Computed values

bare Cu(111), acetic acid adsorbed, 0.88 nm² cell / RPBE//r2SCAN+rVV10 (remark: not checked against measurements) / adsorption energy for molecular (undissociated) adsorption, negative if favourable: 0.13 eV
the reaction CCHCHCHC(C)CHC* → CCHC(C)CHCHCC* + H* on Ru(0001) precovered with 3.9 O per nm², 1.02 nm² cell / RPBE//rev-vdW-DF2 / activation energy from the adsorbed reactant: 1.78 eV / ΔETS relative to the clean surface (gas-phase reference for both): 1.44 eV
fcc Cu(001) / Al-terminated CsCl-type RuAl(001) junction, stacking from bottom to top, 13:10 coincidence cell, strain ≤ 1.7%, close-packed rows rotated by 15° from one crystal to the next / PBEsol + Landauer transport (remark: the same calculation in r2SCAN missed its lab check on sharp joins of pure metals; an idealized interface) / ASR (area-specific resistance): 1.06 fΩ m² / R̄ (incident from bottom Cu): 52.5 % / averaged electron reflection probability from the overlying RuAl side: 58.0 % / area-normalized Landauer conductance: 0.5214 ×10¹⁵ S/m²
CO2 adsorbed on Si-terminated NbSi2(10-12) / detailed balance with unit sticking on optB88-vdW//rev-vdW-DF2 (remark: the same calculation in rev-vdW-DF2 missed its lab check on binding energies; the surface itself rearranges; some starts fell apart, so it may be short-lived) / lg(k_des/s⁻¹) at T = 200 °C: 9.1 / lg(k_des/s⁻¹) at T = 300 °C: 10.3 / lg(k_des/s⁻¹) at T = 400 °C: 11.1
amorphous In-Ga-Zn oxide (In:Ga:Zn = 10:1:1), Zn atom (with a share of the trapped electrons; neighbours O at 1.91 and 1.93 Å; nearest metal In at 2.57 Å; 4.62 Å from the defect) at interstitial H (charge -1; as a hydroxyl; nearest metals In at 2.6 Å, Ga at 2.6 Å, Ga at 2.8 Å, In at 2.8 Å and In at 3.1 Å) / LAK ΔSCF on r2SCAN geometries (remark: not checked against measurements; a learned potential made the glass; it may ionize in a larger cell; metals trap two of the electrons, and in HSE06 such forms are almost never as stable as charge +1; includes a lasting rearrangement of the glass; without the cell's charged background, about 0.2 eV higher per unit of positive charge) / Zn 2p core-level shift (CLS) from the mean Zn binding energy in the pristine film: 0.53 eV
amorphous In3GaZn2O8 capped with amorphous Al2O3, Al atom (bonded to 4 O at 1.74 to 1.88 Å; 2.7 Å from the defect's centre; 5.0 Å into the amorphous Al2O3 from the interface) at an O vacancy with added N (charge +1; 5.2 Å into the amorphous Al2O3 from the interface) in a stack / r2SCAN ΔSCF on HSE06 geometries (remark: atoms' shifts narrowly missed their lab check; one small model of the interface; includes a wider rearrangement of the stack; the frozen core made Al's shifts 12% off in test molecules) / Al 2p XPS peak shift toward higher binding energy from the average position inside the amorphous Al2O3 before the defect is introduced: 0.31 eV
Al2O3 on GaN(0001), O vacancy (charge 0; 0.8 Å into the amorphous Al2O3 from the interface at the Ga face (0001) of GaN; nearest its centre are Al at 1.5 Å, Ga at 1.6 Å and Al at 2.1 Å) in a stack / PBEsol on HSE06 geometries (remark: atoms' shifts narrowly missed their lab check; one small model of the interface; the glass has partly ordered) / defect-induced chemical shift of the nitrogen 1s binding energy (initial state, one atom, lower-valued of 2 environments at 2.9 Å from the defect centre): -0.19 eV / defect-induced initial-state N 1s binding-energy shift for one atom 2.9 Å from the defect center (higher-valued of 2 site types at that distance): -0.08 eV / defect-induced O 1s core-level binding energy shift (initial-state approximation, mean of 2 atoms at 2.9 Å from the defect centre, lower-valued of 2 groups there): 0.07 eV / defect-induced initial-state O 1s binding-energy shift for one atom 2.9 Å from the defect center (higher-valued of 2 site types at that distance): 0.12 eV / initial-state contribution to the defect-induced N 1s binding-energy shift of an atom 3.2 Å from the defect's center: -0.25 eV / initial-state contribution to the defect-induced Ga 2p binding-energy shift of an atom 3.2 Å from the defect's center: 0.03 eV
strontium–molybdenum neutral-atom pair in isolation, lowest electronic state found, head-on collision, vs. center-of-mass energy / scalar-relativistic PBE0 (remark: not checked against measurements) / apsis of the collision at 1 eV: 2.327 Å / apsis of the collision at 3 eV: 1.984 Å / apsis of the collision at 10 eV: 1.678 Å / apsis of the collision at 30 eV: 1.435 Å / apsis of the collision at 100 eV: 1.155 Å / apsis of the collision at 300 eV: 0.908 Å
antipolar orthorhombic (Pbca) Hf0.5Zr0.5O2 with Y on 6.25% of the cation sites and compensating vacancies on 1.56% of the O sites, clamped to the polar phase's (001) plane at -2% biaxial strain, in its own lowest orientation, one quasi-random Hf15Zr15Y2O63 cell / r2SCAN+rVV10 (remark: not checked against measurements) / shortest pseudocubic lattice parameter: 4.954 Å / intermediate axis length of the pseudocubic unit cell: 5.157 Å / longest pseudocubic axis: 5.263 Å
interstitial H in amorphous In-Ga-Zn oxide (In:Ga:Zn = 1:1:4) / HISS (remark: a learned potential made the glass; the activation energy is too high, to judge by measurements) / sample-to-sample σ of the long-range Em referenced to the deepest site, q = +1: 0.11 eV
amorphous In-Ga oxide (In:Ga = 1:1), O atom (bonded to 2 In and 2 Ga; 3.37 Å from the defect) at interstitial H (charge -1; as a hydroxyl; nearest metals Ga at 2.5 Å, In at 2.7 Å, Ga at 2.8 Å, In at 3.1 Å and Ga at 3.3 Å) / DFT (r2SCAN) (remark: such values missed their lab check; a learned potential made the glass; it may ionize in a larger cell; metals trap two of the electrons, and in HSE06 such forms are almost never as stable as charge +1; includes a lasting rearrangement of the glass; the sign means little, as η is near 1) / ¹⁷O QCC (C_Q): 3.17 MHz / EFG tensor asymmetry: 0.96
SiH4 adsorbed on bare Ni(100), coverage 1.04 per nm², reacted: split into SiH (on Ni) and 3 × H (on Ni), 3 Si-H bonds opened / r2SCAN+rVV10 / shortest bond from adsorbate Si to surface Ni: 2.19 Å / shortest bond from adsorbate H to surface Ni: 1.76 Å